DFT results

Calculations on GeMg4O5 [I4/mmm, #139] with DFT (PBEsol) yield a formation energy of -2.3 eV per atom.
With LAK, we obtain for YSc2S3 [P-3m1, #164] (remark: doubtful: it includes the strain energy of another functional's geometry) a formation energy of -2.0 eV per atom.
Calculations on Sr3RuSe6 [R-3c, #167] with DFT (PBEsol) yield a formation energy of -1.1 eV per atom.
Calculations on TiAg2Pt [P4/mmm, #123] with r2SCAN meta-GGA (remark: doubtful: it includes the strain energy of another functional's geometry) yield a formation energy of -0.2 eV per atom.
With HSE06 hybrid DFT, we obtain for WTiCrC3 [P-6m2, #187] (ordering with P-6m2 symmetry, 14% of pairs unlike) (remark: doubtful: it includes the strain energy of another functional's geometry) a formation energy of 0.1 eV per atom.
Calculations on IrCo [Pm-3m, #221] with r2SCAN meta-GGA (remark: not the ground state) yield a formation energy of 0.1 eV per atom.
Calculations on BeCu3S4 [P-43m, #215] with HSE06 hybrid DFT yield a formation energy of -0.4 eV per atom.
Calculations on Ga3NP2 [P3m1, #156] with HSE06 hybrid DFT (remark: doubtful: it includes the strain energy of another functional's geometry) yield a formation energy of -0.3 eV per atom.